a-InGaZnO (In:Ga:Zn = 3:1:1), H atom (neighbours Zn at 1.73 Å (which has 3 O), In at 1.98 Å (5 O); nearest O at 2.72 and 2.83 Å) at an O vacancy holding one H (charge 0; as H on metal; the missing O was bonded to 2 In and 2 Zn; nearest metals Zn at 1.9 Å, In at 2.3 Å, In at 2.3 Å, Zn at 2.5 Å and Zn at 3.1 Å) | LAK on r²SCAN geometries (remark: a learned potential made the glass; it may ionize in a larger cell; this form is never the stable one in HSE06) | integrated s spin density within the atom's PAW sphere: 0.020 electrons
surface reaction (CH3)3CNH2_ads → CH3C(CH2)(CH3)NH2_ads + H_ads on Mo(110) with 3.6 × 10¹⁴ cm⁻² of preadsorbed N(CH3)2, surface cell area 1.12 nm² | r²SCAN+rVV10//rev-vdW-DF2 (remark: the same calculation in rev-vdW-DF2 missed its lab check on clean surfaces' barriers; the layer rearranges into a higher form than its reference, and a lower one may exist) | reaction barrier measured from the adsorbed reactant: 0.81 eV | Ea,app (from the gas-phase reactant): 0.51 eV | change in transition-state energy from the clean surface, with both energies relative to the gas: 1.34 eV
hydroxylated α-Al2O3(0001) (15.3 bridging OH/nm²), band of the bend of CH bonded to two C (the 5th highest in wavenumber of 9 such; 2 modes per cell) at the reacting site after the step O-H* + SiPh(OMe)3 → O-SiPh(OMe)2* + MeOH, cell area 1.4 nm² | r²SCAN+rVV10 (remark: not checked against measurements; the product may have lower forms) | out-of-plane IR intensity per cell: 0.4 km/mol
reaction Ru(CH2CHCH2)2(cod)* → Ru(CH2CHCH2)(CH2CHCH)(cod)* + H* on Ru(0001) precovered with 7.5 O per nm², 1.59 nm² cell, cod: 1,5-cyclooctadiene | harmonic transition-state theory on optB88-vdW//rev-vdW-DF2 (remark: the same calculation in rev-vdW-DF2 missed its lab check on clean surfaces' barriers; may be too fast, as any rise to the separated fragments isn't counted) | log10 of the forward rate coefficient in s⁻¹ at 200 °C: 6.7 | log10 of the forward rate coefficient in s⁻¹ at 300 °C: 7.7 | log10 of the forward rate coefficient in s⁻¹ at 400 °C: 8.5
initially bare TiN(100) with 1.4 O_N substitutions per nm², recoil ejection of O from the surface, PKA: O with 5 O–Ti bonds to the surface, depth from topmost atom: 0.14 Å, E_PKA = 8.929 eV, direction: outward normal, cell: 0.71 nm², temperature: 0 K, one trajectory | r²SCAN molecular dynamics | kinetic energy of the oxygen atom's motion normal to the surface at 55.32 fs into the trajectory: 0.95 eV | kinetic energy of the oxygen atom's motion normal to the surface at 71.9 fs into the trajectory: 0.77 eV
GaAlAs2 (P-4m2) with a substitutional Be concentration of 6.8×10²⁰/cm³ (6.25% of Ga lattice sites), ordered-alloy model without spin-orbit coupling, periodic arrangement of neutral dopant atoms, undoped bulk r2SCAN cell dimensions | TASK on r²SCAN geometries (remark: not checked against measurements) | p/NA: 1
cubic ZnS (F-43m) doped with Cl on 6.25% of the S sites (1.6×10²¹ cm⁻³), periodic dopants in charge state q = 0, undoped lattice parameters from r2SCAN, w/o SOC | HSE06 on r²SCAN geometries (remark: this method missed its lab check) | calculated shift in bandgap energy from the undoped to the doped crystal (host-like band edges): -0.160 eV
β-Si3N4 (P63/m), vanadium (V, which isn't a vacancy) on Si's site, charge -1, spin 1, about Cs symmetry, nucleus: Si with 4 N at 1.67 to 1.75 Å, 2.96 Å from the atom with the most spin, mean of 2 alike | r²SCAN on HSE06 geometries (remark: the isotropic part lacks core polarization) | ²⁹Si Fermi contact term: -13.0 MHz | silicon-29 dipolar hyperfine coupling constant (A∥ − A_iso)/2: -0.81 MHz
a-In-Ga-O (cation ratio In:Ga = 1:5), O atom (bonded to 1 In and 2 Ga; 3.75 Å from the defect) at an O vacancy (charge 0; the missing O was bonded to 1 In and 2 Ga; nearest metals Ga at 1.3 Å, Ga at 1.8 Å, In at 2.4 Å, Ga at 3.3 Å and Ga at 3.6 Å) | r2SCAN (remark: such values missed their lab check; a learned potential made the glass) | oxygen-17 quadrupolar coupling C_Q: 4.45 MHz | asymmetry parameter η of the electric field gradient tensor: 0.79
a-InGaZnO (In:Ga:Zn = 5:1:6), O atom (bonded to 2 In and 2 Zn at 1.93 to 2.21 Å), defect-free, melt-quenched sample 5 | HSE06 on r²SCAN geometries (remark: such values missed their lab check; a learned potential made the glass) | oxygen-17 quadrupolar coupling C_Q: 1.47 MHz
aqueous cleavage of the Si-O bond of Si(OH)2F-OH by HF2⁻ with NH4⁺, 3 additional explicit water molecules, 1 M preassociated etchant, associative pathway | ωB97M-V/C-PCM//B3LYP-D4 (remark: this method missed its lab check; the change with temperature is unreliable) | log10 of the per-bond transition state theory rate in s⁻¹ at 80 °C with 1 M preformed etchant complex: 6.9
amorphous Ga-Zn oxide (Ga:Zn = 1:2), O atom (bonded to 1 Ga and 3 Zn; 3.82 Å from the defect) at an O vacancy holding one H (charge -1; as H on metal; the missing O was bonded to 2 Ga and 1 Zn; nearest metals Zn at 1.8 Å, Ga at 1.9 Å, Ga at 2.1 Å, Zn at 2.7 Å and Ga at 3.4 Å) | r2SCAN (remark: such values missed their lab check; a learned potential made the glass; metals trap two of the electrons, and in HSE06 such forms are almost never as stable as charge +1) | oxygen-17 quadrupolar coupling C_Q: 2.33 MHz | asymmetry parameter η of the electric field gradient tensor: 0.45
the reaction (Cp)* → cyclo[CCHCHCHCH]* + H* on Al-terminated RuAl(100) precovered with 3.7 I per nm², 1.07 nm² cell | harmonic transition-state theory on rev-vdW-DF2 (remark: this method missed its lab check on clean surfaces' barriers) | log10 of the forward rate coefficient in s⁻¹ at 200 °C: -7.7 | log10 of the forward rate coefficient in s⁻¹ at 300 °C: -4.1 | log10 of the forward rate coefficient in s⁻¹ at 400 °C: -1.6 | log10 of the reverse rate coefficient in s⁻¹ per surface site at 300 °C, for unit coverages of the reacting species: 0.4
IrO2 (P42/mnm), Ca migration by the vacancy mechanism, on Ir's site, paired with a vacancy of Ir | r2SCAN (remark: not checked against measurements; a structure wasn't relaxed in its final electronic state; activation energies built on it missed their lab check) | Em (3D): 4.83 eV | highest transition-state energy among the impurity hops, referenced to the ground-state impurity–vacancy complex: 1.99 eV
a-In-Zn-O (cation ratio In:Zn = 1:2), O atom (bonded to 4 In; 3.31 Å from the defect) at an O vacancy holding one H (charge +1; as H on metal; the missing O was bonded to 1 In and 3 Zn; nearest metals Zn at 1.7 Å, In at 1.9 Å, Zn at 2.2 Å, Zn at 2.7 Å and In at 3.3 Å) | r2SCAN (remark: such values missed their lab check; a learned potential made the glass) | oxygen-17 quadrupolar coupling C_Q: -2.77 MHz | asymmetry parameter η of the electric field gradient tensor: 0.46
ZrSiO4 (I41/amd), interstitial H atom, net magnetization 1 μB (q = 0), 0 μB (q = -1), metastable geometry for q = 0 | r²SCAN + one-dimensional multiphonon theory with HSE06 coupling (remark: one charge is never the lowest (negative U); one vibration describes it poorly; other routes probably dominate; such values missed their lab check badly, and real capture can be far faster) | hole-capture cross section of the -1 charge state at 300 K, direct multiphonon process: 5.8e-15 cm²